(100)-oriented tin surface [Imma], 5.8 Å thin film by PBEsol (remark: doubtful: the k-mesh, or the interpolation on it, may be too coarse) -> density of states within about 0.2 eV of the Fermi level 0.690 states/eV per atom
HfSn2, (0001)-oriented film, thickness ~13 Å, Pb replacing the outermost Sn atoms by r2SCAN -> density of states within about 0.2 eV of the Fermi level 0.615 states/eV per atom
(110)-oriented fluorite-type nickel disilicide surface, 7.7 Å thin film by PBEsol -> density of states within about 0.2 eV of the Fermi level 0.271 states/eV per atom
(101)-oriented manganese disilicide surface [I4/mcm], 5.4 Å thin film by r2SCAN (remark: doubtful) -> density of states within about 0.2 eV of the Fermi level 0.759 states/eV per atom
(0001)-oriented hcp cobalt surface [P63/mmc], 6.0 Å thin film by LDA -> density of states within about 0.2 eV of the Fermi level 1.276 states/eV per atom, spin polarisation near the Fermi level -73.46 %, largest spin moment on one atom 1.637 μB
(010)-oriented Hf4CN surface [Cmmm], 7.6 Å thin film by PBE -> density of states within about 0.2 eV of the Fermi level 0.834 states/eV per atom
Ti3SnS8 [P-3m1], 2D sheet, number of layers: 1 by LDA (remark: doubtful) -> density of states within about 0.2 eV of the Fermi level 0.100 states/eV per atom
(10-10)-oriented Mn3Ir surface [P63/mmc], 13.4 Å thin film by PBE (remark: doubtful) -> density of states within about 0.2 eV of the Fermi level 1.027 states/eV per atom
MnCo [Pm-3m] by PBEsol -> density of states within about 0.2 eV of the Fermi level 0.980 states/eV per atom, mean Fermi velocity 2.746 10⁵ m/s, spin polarisation near the Fermi level 82.24 %, largest spin moment on one atom 2.630 μB
Co2NiSi6 [I4/mmm] by LDA -> density of states within about 0.2 eV of the Fermi level 0.248 states/eV per atom
stumpflite (PtSb) by WC -> density of states within about 0.2 eV of the Fermi level 0.491 states/eV per atom
(001)-oriented TaNb2C3 surface [Immm], 4.8 Å thin film by vdW-DF-cx -> density of states within about 0.2 eV of the Fermi level 0.651 states/eV per atom